## SiH3SiH2 adsorbed on Ir(211) precovered with 12.8 F per nm², 1.09 nm² cell
rev-vdW-DF2 results
remark: the layer rearranges into a higher form than its reference, and a lower one may exist; an adsorbate has partly split; an adsorbed state may be short-lived
nearest-neighbour Si_ads–Ir_surf distance: 2.33 Å
nearest-neighbour H_ads–Ir_surf distance: 1.64 Å
longest Si-H bond length in the adsorbate: 1.90 Å
Si–Si bond length in the adsorbate: 2.71 Å